1. tetragonal In₂IrCoFe₂Ti₂ in No. 115: DFT (r2SCAN) mean density of states in a window of roughly ±0.4 eV centred on EF 0.345 states/eV per atom, mixing energy relative to TiFeIrIn and TiFeCoIn in the F4̄3m structure 5.114 meV per atom
2. MgSnIn4S8 in R3m, Si substituting for In (4-fold site), 1 in 8: DFT (LDA) mean density of states in a window of roughly ±0.4 eV centred on EF 0.213 states/eV per atom
3. RuO2 in Pa-3, V substituting for Ru, 1 in 8: SOGGA mean density of states in a window of roughly ±0.4 eV centred on EF 0.620 states/eV per atom
4. HfV6P4 in P-6m2, neutral Hf-on-V antisite (4-fold site), 33-atom cell: hybrid DFT (HSE06) mean density of states in a window of roughly ±0.4 eV centred on EF 0.563 states/eV per atom
5. trigonal Al₃Ga₃N₅Sb in No. 156: MS-PBEl mean density of states in a window of roughly ±0.4 eV centred on EF 0.097 states/eV per atom
6. Ba2Hg in I4/mmm, Ga substituting for Hg, 1 in 9: hybrid DFT (HSE06) mean density of states in a window of roughly ±0.4 eV centred on EF 0.797 states/eV per atom
7. hexagonal CuTi₃Hf₃Te₂ in No. 189: hybrid DFT (HSE06) mean density of states in a window of roughly ±0.4 eV centred on EF 0.429 states/eV per atom, mixing energy relative to Hf₆CuTe₂ and Ti₆CuTe₂ in the P6̄2m structure 58.78 meV per atom
8. rhombohedral Ba₃SbO₆ in No. 148, neutral point defect Oᵢ, cell size N_atoms = 30: DFT (r2SCAN) mean density of states in a window of roughly ±0.4 eV centred on EF 0.527 states/eV per atom
9. MoTaS4 in P-6m2: vdW-DF-cx mean density of states in a window of roughly ±0.4 eV centred on EF 0.347 states/eV per atom
10. monoclinic CoRh₂LaB in No. 10, point defect Zn_Co, 1 in every 6 substituted: optB88-vdW mean density of states in a window of roughly ±0.4 eV centred on EF 0.557 states/eV per atom, spin polarization ratio near the Fermi energy -26.75 %, total spin moment ms of the cell 1.562 μ_B, largest atomic spin magnetic moment 0.420 μ_B
11. hexagonal AlNb₂TaB₈ in No. 191, point defect W_Ta, 1 in every 4 substituted: AM05 mean density of states in a window of roughly ±0.4 eV centred on EF 0.260 states/eV per atom
12. hexagonal MoHf₅N₆ in No. 187, neutral point defect Hf_Mo, cell size N_atoms = 48: DFT (r2SCAN) mean density of states in a window of roughly ±0.4 eV centred on EF 0.314 states/eV per atom
13. trigonal Hf₅Se₉Te in No. 156, point defect Cl_Se (site 1 of 9), 1 in every 27 substituted: DFT (r2SCAN) mean density of states in a window of roughly ±0.4 eV centred on EF 0.214 states/eV per atom
14. V6FeIr in Pm-3, Co substituting for Fe, 1 in 4: hybrid DFT (HSE06) mean density of states in a window of roughly ±0.4 eV centred on EF 0.447 states/eV per atom
15. tetragonal HfCo₂Si₂ in No. 139, point defect Au_Si, 1 in every 10 substituted: DFT-PBEsol mean density of states in a window of roughly ±0.4 eV centred on EF 0.596 states/eV per atom
16. triclinic Pt₂Se₃Te in No. 1, neutral point defect V_Pt (next to 4 Se and 2 Te), cell size N_atoms = 36: HSE06+D3(BJ) mean density of states in a window of roughly ±0.4 eV centred on EF 0.172 states/eV per atom
17. Ti5Sn3 in P63/mcm: rSCAN mean density of states in a window of roughly ±0.4 eV centred on EF 0.852 states/eV per atom
18. cubic NiTiSb in No. 216, point defect Pt_Ni, 1 in every 8 substituted: hybrid DFT (HSE06) mean density of states in a window of roughly ±0.4 eV centred on EF 0.616 states/eV per atom
19. monoclinic W₆Ta₅Hf in No. 12, neutral point defect V_W (14-fold site), cell size N_atoms = 24: hybrid DFT (HSE06) mean density of states in a window of roughly ±0.4 eV centred on EF 0.820 states/eV per atom
20. rhombohedral Hf₇C₃ in No. 166, point defect Sc_Hf (site 2 of 4), 1 in every 28 substituted: MS-B86bl mean density of states in a window of roughly ±0.4 eV centred on EF 0.583 states/eV per atom
21. Hf5Ta2C7 in P-1, neutral C vacancy (next to 5 Hf and 1 Ta), 28-atom cell: hybrid DFT (HSE06) mean density of states in a window of roughly ±0.4 eV centred on EF 0.180 states/eV per atom
22. Rh3Pb in Fmmm: MS2 mean density of states in a window of roughly ±0.4 eV centred on EF 1.040 states/eV per atom
23. hexagonal Zn₂Sc in No. 194, point defect Cd_Zn (6-fold site), 1 in every 24 substituted: AM05 mean density of states in a window of roughly ±0.4 eV centred on EF 0.879 states/eV per atom
24. cubic PdSe₂ in No. 205: DFT-PBEsol mean density of states in a window of roughly ±0.4 eV centred on EF 0.574 states/eV per atom
25. orthorhombic Cr₂MnTeO₈ in No. 65, neutral point defect V_Cr, cell size N_atoms = 24: BLYP (remark: not the ground state) mean density of states in a window of roughly ±0.4 eV centred on EF 0.380 states/eV per atom, spin polarization ratio near the Fermi energy 29.57 %, total spin moment ms of the cell 10.81 μ_B, largest atomic spin magnetic moment 2.589 μ_B
26. EuB6 in Pm-3m, neutral Eu vacancy, 28-atom cell: DFT-PBEsol mean density of states in a window of roughly ±0.4 eV centred on EF 0.860 states/eV per atom, spin polarization ratio near the Fermi energy 89.35 %, total spin moment ms of the cell 19.65 μ_B, largest atomic spin magnetic moment 6.390 μ_B
27. Ti2PdIn in P4/mmm, neutral Pd vacancy, 32-atom cell: DFT-PBEsol mean density of states in a window of roughly ±0.4 eV centred on EF 1.185 states/eV per atom
28. Hf2Ti2VSe10, As substituting for Se (next to 1 Hf and 2 Ti) in a sheet, 5% As: DFT (LDA) mean density of states in a window of roughly ±0.4 eV centred on EF 0.400 states/eV per atom
29. rhombohedral MoTa₃S₇Se in No. 160, neutral point defect Moᵢ, cell size N_atoms = 36: rev-vdW-DF2 (remark: doubtful: the cells may differ in a second way, such as a distortion that only some of them made, so their differences needn't come from the stated change) mean density of states in a window of roughly ±0.4 eV centred on EF 0.584 states/eV per atom
30. Y3Zn9Al2 in C2/m, neutral Y-on-Al antisite, 28-atom cell: DFT-PBEsol mean density of states in a window of roughly ±0.4 eV centred on EF 0.476 states/eV per atom
31. W2MoSiC4 in P3m1: hybrid DFT (HSE06) mean density of states in a window of roughly ±0.4 eV centred on EF 0.372 states/eV per atom
32. hexagonal Cu₃Pd in No. 194, neutral point defect Nᵢ, cell size N_atoms = 24: rev-vdW-DF2 mean density of states in a window of roughly ±0.4 eV centred on EF 0.345 states/eV per atom